DFT results

YTe$_{5}$ (space group Cmcm) by r2SCAN+rVV10 -> T$_{lum}$ (film thickness 10 nm) 49 %
plutonium diselenide (space group P4/nmm) by r2SCAN -> T$_{lum}$ (film thickness 10 nm) 57 %
BaC$_{8}$ (space group P6/mmm) by r2SCAN -> T$_{lum}$ (film thickness 10 nm) 68 %
AuSiTe (space group C2/m) by r2SCAN+rVV10 -> T$_{lum}$ (film thickness 10 nm) 32 %